Computed values

r2SCAN+rVV10 run on Ba2CaP2 (P2_1/c) finished: nearest neighbours (Ca–P) = 2.77 Å, nearest neighbours (Ba–P) = 3.18 Å